First-principles data

Q: What does DFT (r2SCAN) give for orthorhombic Li5AuO4 (#70)?
A: The E_form is -1.66 eV per atom.

Q: What does DFT (r2SCAN) give for tetragonal Pt2CuGe (#139)?
A: The mean atomic volume is 14.2 Å³ per atom.

Task: estimate the DFT-PBEsol result for cubic La3Au3Sb4 (#220) (compare: mixture).
Answer: volume calculated with the PBEsol functional 25.57 Å³ per atom and E_f (PBEsol) -0.987 eV per atom

Q: What does r2SCAN+U give for monoclinic Na5Co3Mn2O10 (#12) (remark: the magnetic order is undecided)?
A: The net magnetization is 0.00 Bohr magnetons per atom.

Q: What does r2SCAN+rVV10 give for orthorhombic KAgHgSe2 (#36)?
A: The net magnetization is 0.00 Bohr magnetons per atom.

Q: What does rev-vdW-DF2 give for vacancy-ordered double perovskite Cs2ZrI6?
A: The mean atomic volume is 43.2 Å³ per atom.

Q: What does DFT (r2SCAN) give for CoRh3 (P63/mmc)?
A: The mass density is 11.54 g/cm3, the formation energy with respect to competing phases is 7 meV atom⁻¹, the energy of cohesion is 5.26 eV per atom and the N(EF) is 0.78 per eV per atom.

Task: estimate the DFT (r2SCAN) result for rhombohedral Sr4Ni2V2O11 (#155).
Answer: E_form -2.66 eV per atom

Task: estimate the DFT (r2SCAN) result for Re2Os2N (P63/mmc).
Answer: mass density 20.44 g/cm3, energy of cohesion 7.25 eV per atom and N(EF) 0.435 per eV per atom

Task: estimate the DFT-PBE result for orthorhombic Li7Pt2Ga (#74).
Answer: mean atomic volume 15.2 Å³ per atom

Task: estimate the r2SCAN+rVV10 result for monoclinic CuZn(OH)4 (#6).
Answer: mean atomic volume 8.4 Å³ per atom

Task: estimate the r2SCAN+D4 result for monoclinic GaI2Br (#14).
Answer: net magnetization 0.00 Bohr magnetons per atom

Task: estimate the DFT (r2SCAN) result for tetragonal ZnBe2N2 (#137).
Answer: E_form -0.82 eV per atom

Task: estimate the DFT-PBE result for orthorhombic Ti3CoB2 (#38).
Answer: E_form -0.65 eV per atom

Q: What does r2SCAN+U give for ZnMo2O2(P2O7)2 (P-421c)?
A: The mean atomic volume is 18.5 Å³ per atom.

Q: What does DFT (r2SCAN) give for CoFeO2 (Aem2)?
A: The net magnetization is 0.00 Bohr magnetons per atom.

Task: estimate the DFT (r2SCAN) result for monoclinic MgAu4Sn5 (#12).
Answer: mass density 9.92 g/cm3, formation energy with respect to competing phases 20 meV atom⁻¹, energy of cohesion 3.37 eV per atom and N(EF) 0.31 per eV per atom

Q: What does DFT (r2SCAN) give for orthorhombic RaOs2O6 (#63)?
A: The mass density is 9.23 g/cm3 and the energy of cohesion is 5.49 eV per atom.

Q: What does DFT-PBE give for hexagonal CsMnI3 (#194)?
A: The mass density is 4.47 g/cm3, the formation energy with respect to competing phases is 9 meV atom⁻¹ and the energy of cohesion is 2.63 eV per atom.

Q: What does r2SCAN+rVV10 give for rhombohedral BaMgSe2 (#166)?
A: The mean atomic volume is 27.5 Å³ per atom.

Q: What does DFT (r2SCAN) give for hexagonal LuMn3CoB (#191)?
A: The mean atomic volume is 13.8 Å³ per atom.

Task: estimate the DFT (r2SCAN) result for orthorhombic Na2CrS2 (#36).
Answer: mass density 2.60 g/cm3, formation energy with respect to competing phases 90 meV atom⁻¹ and energy of cohesion 3.41 eV per atom

Task: estimate the r2SCAN+rVV10 result for tetragonal InSn2Br5 (#140).
Answer: mass density 5.12 g/cm3, formation energy with respect to competing phases 0 meV atom⁻¹ and energy of cohesion 2.94 eV per atom

Task: estimate the DFT-PBE result for hexagonal TiBeSi (#194).
Answer: net magnetization 0.00 Bohr magnetons per atom